{"formula": "titanium ruthenium oxide TiRu7O16", "sg": "Immm", "xc": "r²SCAN", "volume magnetization μ0M [T]": 0.090, "spin polarization P at the Fermi energy [%]": -2}
{"formula": "cubic hafnium pyrovanadate", "sg": "Pa-3", "xc": "r²SCAN", "Pugh's ratio B/G": 2.30, "longitudinal sound velocity [km s⁻¹]": 5.77, "shear wave velocity [km s⁻¹]": 3.02, "Debye sound velocity vD [km s⁻¹]": 3.38, "Debye temperature [K]": 388, "theoretical minimum κL [W m⁻¹ K⁻¹]": 0.98}